Calculations on ZnInAsTe (space group No. 160) (temperature: 300) with Boltzmann equation in r2SCAN+rVV10 yield a r2SCAN BTE lattice thermal conductivity at 300 K, averaged over x, y and z of 12.28 W/m-K, a lattice thermal conductivity along the least conductive direction at 300 K (BTE, r2SCAN) of 10.56 W/m-K, a κ_L,max/κ_L,min at 300 K (r2SCAN, BTE) of 1.24, a mean relative phonon linewidth at 300 K (BTE, r2SCAN) of 1.60 % and a relative coherence contribution to the lattice thermal conductivity at 300 K (BTE, r2SCAN) of 1.00 %.
With Boltzmann equation in r2SCAN, we obtain for half-Heusler MgNiSb (space group F-43m) (temperature: 300) (remark: without scattering by electrons; metallic, and in good metals electrons carry most of the heat; the lattice part leaves out scattering by electrons, so may be too high) a r2SCAN BTE lattice thermal conductivity at 300 K, averaged over x, y and z of 7.60 W/m-K, a lattice thermal conductivity along the least conductive direction at 300 K (BTE, r2SCAN) of 7.60 W/m-K and a κ_L,max/κ_L,min at 300 K (r2SCAN, BTE) of 1.00.